Crystal	Space group	Case	Method	Remark	Activation barrier E$_a$ for dissociating gaseous N$_2$ on the surface, calculated with the RPBE functional [eV]	RPBE activation energy for N$_2$* dissociation [eV]	DFT-RPBE transition state energy for dissociative chemisorption of N$_2$ [eV]
LaMnSi(001) surface	No. 129	-	RPBE	on (001), next to La and Si	0.92	1.22	0.92
ScNiSi	Pnma	(101) surface	RPBE	on (101), next to Sc and Si	1.04	1.37	1.04